First-principles data

Compound; Space group; Case; Theory; Result
AlZn2Pt; P6_3/mmc; neutral Al-site vacancy, 32-atom supercell; HSE06 hybrid DFT; mean density of states in a window of roughly ±0.4 eV centred on EF 0.226 states/eV per atom
ordered PtSe0.25S1.75; Pm; -; rev-vdW-DF2; "direction-averaged hole mass mh (harmonic mean) 1.307 m_e; ΔH_mix relative to PtS2 (R-3m) and PtSe2 (R-3m) 2.779 meV/atom"